Computed values

At the HSE06-D3(BJ)//r2SCAN+rVV10 with a ωB97M-V cluster correction level, the etch step (*Si)2SiF2 + F(g) → (*Si)SiF3 + *Si• (F• breaking the Si-Si back bond; once the site has reacted with 1 F2) on Si(100)-(2×1) slab fully F-capped at the dimers, one F per dimer atom (1.18 nm² cell) (remark: not checked against measurements; its electronic state is in doubt) shows a reaction energy ΔEr from the isolated reactants to the product of -3.99 eV.
According to RPBE//rev-vdW-DF2, the reaction PtCl* → Pt* + Cl* on Si-terminated PtSi(011) (axes b < a < c) (remark: this method puts whole depositions too far uphill) has a reaction energy relative to isolated adsorbed species, without coadsorbate interactions of -0.03 eV.
At the optB88-vdW//rev-vdW-DF2 level, CH2CHC(ads) → CHCHC(ads) + H(ads) on the Mo(321) surface (remark: not checked against measurements) shows a reaction energy relative to isolated adsorbed species, without coadsorbate interactions of -0.42 eV.
According to RPBE//rev-vdW-DF2, the reaction Rh(PF3)3* → Rh(PF3)2* + PF3* on Rh(111) (remark: this method puts whole depositions too far uphill; a bond is so stretched that an adsorbate may be little more than its pieces) has a reaction energy relative to isolated adsorbed species, without coadsorbate interactions of -0.56 eV.
According to optB88-vdW//rev-vdW-DF2, H2* → 2 H* on the Si-terminated (110) surface of Mo3Si (remark: not checked against measurements) has a reaction energy relative to isolated adsorbed species, without coadsorbate interactions of 0.27 eV.
At the optB88-vdW//rev-vdW-DF2 level, the reaction Ru(C2H5)* + O* → Ru(C2H4)* + OH* on the Ru(10-11) surface (remark: this method puts whole depositions too far uphill) shows a reaction energy relative to isolated adsorbed species, without coadsorbate interactions of 0.31 eV.
At the optB88-vdW//r2SCAN+rVV10 level, the reaction WOCl4 → WOCl3* + Cl* at a full inhibitor layer of butanethiol (bound by BuSH → C4H9* + S* + ½ H2; 2.7 per nm²) on bare W(110) slab (1.48 nm² cell) (remark: not checked against measurements; the inhibitors move aside, over an unknown barrier) shows a reaction energy from the separated reactants to the adsorbed products of -2.21 eV.
At the r2SCAN+rVV10//rev-vdW-DF2 level, the elementary step CH3CH2CH2* → CH3CH2CH* + H* on Si-terminated MoSi2(10-11) (hexagonal phase) (remark: not checked against measurements) shows a reaction energy relative to isolated adsorbed species, without coadsorbate interactions of -0.16 eV.
According to optB88-vdW//rev-vdW-DF2, the reaction Me-amd* → CH3NC(CH3)NCH2* + H* on Ni-terminated δ-Ni2Si(100) (axes b < a < c) (Me-amd: N,N'-dimethylacetamidinate) (remark: not checked against measurements) has a reaction energy relative to isolated adsorbed species, without coadsorbate interactions of 0.27 eV.
At the r2SCAN+rVV10 level, the reaction O-H* + HfCl4 → O-HfCl3* + HCl at a full inhibitor layer of acetic acid (bound by AcOH + OH* → C2H3O2* + H2O; 4.1 per nm²), less one molecule per cell, on amorphous MoO3 with 4.1 OH per nm² (a model of molybdenum's native oxide) (1.46 nm² cell) (remark: not checked against measurements; a structure isn't fully relaxed; one patch of a glass that a learned potential made; the reference layer relaxed to a lower form) shows a ΔE_rxn (separated reactants → separated products) of -0.74 eV.
At the r2SCAN+rVV10//rev-vdW-DF2 level, the reaction SiH(CH3)3* → SiH(CH3)2* + CH3* on Ni(111) (remark: not checked against measurements) shows a reaction energy relative to isolated adsorbed species, without coadsorbate interactions of -1.22 eV.
According to RPBE//rev-vdW-DF2, AlH(CH3)2Cl* → Al(CH3)2Cl* + H* on the Al-terminated θ-CuAl2(001) surface (remark: this method puts whole depositions too far uphill; an adsorbate has partly split) has a reaction energy relative to isolated adsorbed species, without coadsorbate interactions of 0.14 eV.